DFT results

According to GGA-PBE, monoclinic LiAg$_3$Ir$_2$O$_6$ (space group No. 12) (-2% strain applied along the [010] axis) has a longest Ag bond length in the first coordination shell of 2.134 Å and a ⟨ε$_⊥$⟩ of 0.566 %. At the GGA-PBEsol level, monoclinic CoAu$_2$AgSn$_4$ (space group No. 10) (+1% strain applied along the [010] axis) shows a longest Ag bond length in the first coordination shell of 2.826 Å and a ⟨ε$_⊥$⟩ of -0.372 %. At the GGA-PBE level, LiAgGeO3 (space group Pmm2) (-1% uniaxial strain along [001]) shows a longest Ag bond length in the first coordination shell of 2.506 Å and a ⟨ε$_⊥$⟩ of 0.185 %. According to GGA-PBE, monoclinic SrAg$_4$PbO$_4$ (space group No. 5) (-1.5% (010) biaxial strain) has a longest Ag bond length in the first coordination shell of 2.099 Å and a strain along the (010) plane normal of 2.474 %.